Crystal, Case, Method, Remark, Lower limit of log_10[R_uptake(Pt(111))/R_uptake(SiO₂)] at 150 °C, Lower limit of log_10[R_uptake(Pt(111))/R_uptake(SiO₂)] at 250 °C, Lower limit of log_10[R_uptake(Pt(111))/R_uptake(SiO₂)] at 350 °C, "Orders of magnitude by which uptake on Pt(111) is faster than on SiO₂ at 150 °C, upper limit", "Orders of magnitude by which uptake on Pt(111) is faster than on SiO₂ at 250 °C, upper limit", "Orders of magnitude by which uptake on Pt(111) is faster than on SiO₂ at 350 °C, upper limit"
bare Pt(111) versus amorphous SiO2 with 4.1 OH per nm², "initial uptake of RuO4 with no inhibitor, precursor at 10 Pa", transition-state theory on r²SCAN+rVV10 (no better than guessing on published processes), "this method missed its lab check on sticking probabilities; first steps on ideal surfaces, not a film's selectivity; one patch of a glass that a learned potential made; the limits are for a further step that takes 1 s or no time; the slab has a lower form; this approach missed its lab check on selectivity; uptake on Pt(111) may be too high", 11.3, 10.0, 9.1, 23.4, 22.0, 21.1